Computed values

At the GGA-PBEsol level, Ga3BNAs3 (Cm) shows an energy of formation of -0.07 eV per atom.
According to OFR2, C10H10Cl2CdN6O2 (P-1) (at 2 GPa) has a calculated band gap of 2.38 eV.
According to HSE06+D3, C9H8BrNS (P-1) (at 0.5 GPa) has a mean distance to the nearest neighbour of 1.210 Å, a shortest distance from Br to its first shell of neighbours of 1.861 Å and a longest distance from Br to its first shell of neighbours of 1.861 Å.
At the rVV10 level, Hf2SSe3 (Fmm2) (remark: without LO-TO splitting) shows a top optical phonon of 230 cm⁻¹.
At the GGA-PBEsol level, BaTa2S6 (C2/m) (+2% biaxial strain in the (100) plane) shows a mean electron mass of 0.80 electron masses.
At the GGA-PBEsol level, RhPd3 (Pmmn) (remark: doubtful) shows a density of states within about 0.2 eV of the Fermi level of 1.748 states/eV per atom and a largest spin moment on one atom of 0.965 μB.
According to r²SCAN+D3(BJ), C10F22 (P-1) (remark: doubtful) has a hole mass (harmonic mean over directions) of 5.113 m_e.
According to HSE, Hf3Nb3Pt2 (Pmm2) (-3% uniaxial strain along [010]) has a volume of 17.9 Å³ per atom.